crystal & symmetry & method & result \\
\hline
ZrNi2Cu & I4/mmm & MS2 & average DOS within approximately ±0.2 eV of the Fermi level 0.407 states/eV per atom; mean magnitude of the group velocity on the Fermi surface 4.538 10⁵ m/s \\
SmSeF & P4/nmm & r2SCAN & average DOS within approximately ±0.2 eV of the Fermi level 0.863 states/eV per atom; spin polarization near the Fermi level 86.48 %; maximum spin magnetic moment on a single atom 5.049 μB \\
NiCo5Al2 & I4/mmm & r2SCAN & average DOS within approximately ±0.2 eV of the Fermi level 0.485 states/eV per atom; spin polarization near the Fermi level -53.82 %; maximum spin magnetic moment on a single atom 1.593 μB; mL (most magnetic element) 0.063 μB \\
Al4Co5Ta & P4/mmm & OFR2 & average DOS within approximately ±0.2 eV of the Fermi level 0.383 states/eV per atom \\